Calculated properties

1. cubic Sr4Sb3 (I-43d): r2SCAN+rVV10 interband ε2 (3 eV) 9.7, interband ε2 (5 eV) 9.3
2. tetragonal Nb2WRh (P4/mmm): DFT (r2SCAN) interband ε2 (3 eV) 18, interband ε2 (5 eV) 15
3. orthorhombic Eu2Pt3Si5 (Ibam): DFT (r2SCAN) interband ε2 (0.5 eV) 77, interband ε2 (0.75 eV) 54, interband ε2 (1 eV) 39, interband ε2 (1.25 eV) 26, interband ε2 (1.5 eV) 19, interband ε2 (2 eV) 13
4. cubic Ba2CrH6 (Fm-3m): DFT (r2SCAN) interband ε2 (3 eV) 0.81, interband ε2 (5 eV) 5.5